DFT-PBEsol predicts that interstitial H in Al3Sc [Pm-3m] (remark: not checked against measurements) has a formation energy relative to that of H's most stable site (extreme Al-rich limit, where a native defect costs no energy) of 0.15 eV.